At the PET-MAD-S 1.6 (machine-learned potential) level, AgMg4Pt2 (R-3m) shows a single-crystal elastic constant C44 of 33.05 GPa, a ν_H of 0.312, a polycrystalline P-wave velocity of 3.982 km/s, a v_t (polycrystal) of 2.083 km/s and a Debye temperature Θ_D from the average sound velocity of 264.8 K.

According to PET-OMat-S (machine-learned potential), Hf2PtRe (Cmmm) has a single-crystal elastic constant C44 of 82.98 GPa, a ν_H of 0.306, a polycrystalline P-wave velocity of 4.190 km/s, a v_t (polycrystal) of 2.213 km/s and a Debye temperature Θ_D from the average sound velocity of 281.5 K.

According to PET-OMat-S (machine-learned potential), LaScZnIn (P42/mmc) has a single-crystal elastic constant C44 of 32.96 GPa, a maximum zone-centre phonon frequency ω_max of the modelled cell of 172.5 cm-1, a ν_H of 0.348, a polycrystalline P-wave velocity of 3.541 km/s, a v_t (polycrystal) of 1.710 km/s and a Debye temperature Θ_D from the average sound velocity of 194.4 K.

According to PET-MAD-S 1.6 (machine-learned potential), Cu2GaTi3 (P4/mmm) has a single-crystal elastic constant C44 of 86.74 GPa, a ν_H of 0.293, a polycrystalline P-wave velocity of 5.488 km/s, a v_t (polycrystal) of 2.967 km/s and a Debye temperature Θ_D from the average sound velocity of 405.0 K.

At the PET-OMat-S (machine-learned potential) level, Co4GaSc5 (P4/mmm) shows a single-crystal elastic constant C44 of 54.73 GPa, a ν_H of 0.297, a polycrystalline P-wave velocity of 5.557 km/s, a v_t (polycrystal) of 2.987 km/s and a Debye temperature Θ_D from the average sound velocity of 394.0 K.

According to SevenNet-l3i5 (machine-learned potential), Ir4Cu (I4/m) has a single-crystal elastic constant C44 of 146.1 GPa and a ν_H of 0.363.

According to EAM (force field), Co2FeNi2Pt5 (P4/mmm) has a single-crystal elastic constant C44 of 91.13 GPa, a ν_H of 0.375, a polycrystalline P-wave velocity of 4.281 km/s, a v_t (polycrystal) of 1.914 km/s and a Debye temperature Θ_D from the average sound velocity of 275.1 K.

According to PET-OMAD-S (machine-learned potential), ordered AlP0.5As0.5 (R-3m) has a single-crystal elastic constant C44 of 62.19 GPa and a ν_H of 0.295.